crystal; symmetry; system; functional; volume per atom [Å^3/atom]
Sr3Cr2O6; I4/mmm; -; PET-OMat-S (machine-learned potential); 14.2
AlSr₃O; Pm3̄m; -; r²SCAN; 27.6
Ga₂MgSe₃Te; P1; under uniaxial strain of -0.75% in the [010] direction; SCAN+rVV10; 26.8
Mg2Zn2S3Te; P3m1; at 2 GPa; SCAN; 22.4